Formula & Symmetry & Theory & Stiffness matrix element C44 [GPa] & Poisson's ratio (Voigt–Reuss–Hill average) \\
\hline
Zr3Si3N8 & P-6, No. 174 & PET-OMAD-S (machine-learned potential) & 34.69 & 0.385 \\